Simulation summary

HSE06 run on LiUO3 (R3c), (11-20) surface, 8.1 Å film finished: electron affinity = 2.68 eV
PBEsol run on CsTe₂Ti (C2/c), (001)-oriented surface, film 11.8 angstroms in thickness finished: electron affinity = 3.85 eV